Calculated properties

sinoite (disilicon dinitride oxide), Cr incorporated on the Si sublattice (Cr_Si) by DFT-HSE06 (remark: this method missed its lab check on levels) => ZPL (h⁺ capture at q = -1) 3.31 eV, relaxation energy E_rel (hole capture, initial charge -1) 1.17 eV, avg. phonon energy (h⁺ capture at q = -1) 91 meV, lower limit on the Huang–Rhys factor for hole capture by a center of charge -1 12.9, classical barrier height Eb for nonradiative h⁺ capture at q = -1 0.97 eV, luminescence band maximum for radiative capture of a hole by the defect with charge -1 2.13 eV
Al7BN8 (space group Cm), W incorporated on the Al sublattice (W_Al), chemically ordered alloy, 4b site, 4 N neighbors, mean bond length 1.90 Å by r2SCAN with HSE06 band edges => ZPL (h⁺ capture at q = +1) 2.70 eV, relaxation energy E_rel (hole capture, initial charge +1) 1.07 eV, avg. phonon energy (h⁺ capture at q = +1) 77 meV, lower limit on the Huang–Rhys factor for hole capture by a center of charge +1 13.8, classical barrier height Eb for nonradiative h⁺ capture at q = +1 0.63 eV, full width at half maximum of the emission band at room temperature for hole capture at charge +1 0.71 eV
silicon carbodiimide nitride (space group Aea2), As incorporated on the C sublattice (As_C) by r2SCAN with HSE06 band edges + a polaron self-interaction correction (remark: this method missed its lab check on levels) => zero-phonon energy for electron capture at a centre of charge 0 3.24 eV, E_rel (e⁻ capture at q = 0) 0.71 eV, mean phonon energy ħω for electron capture at q = 0 94 meV, Huang–Rhys factor S (lower bound, electron capture, q = 0) 7.5, classical CC-diagram barrier to nonradiative electron trapping by a defect of charge 0 2.28 eV, FWHM at room temperature of the luminescence from electron capture by a centre of charge 0 0.62 eV
ferroelectric LiTaO3 (space group R3c), Gd on Li's site by DD-RSH-CAM => ZPL (h⁺ capture at q = +1) 6.21 eV, relaxation energy E_rel (hole capture, initial charge +1) 0.82 eV, avg. phonon energy (h⁺ capture at q = +1) 91 meV, lower limit on the Huang–Rhys factor for hole capture by a center of charge +1 9.0, classical barrier height Eb for nonradiative h⁺ capture at q = +1 8.85 eV, luminescence band maximum for radiative capture of a hole by the defect with charge +1 5.39 eV